DFT results

[r2SCAN] Mg2ZnO3 [Cmc21]: volume = 11.8 Å³/atom
[HSE06] BaY2S4 [Pnma]: volume = 25.6 Å³/atom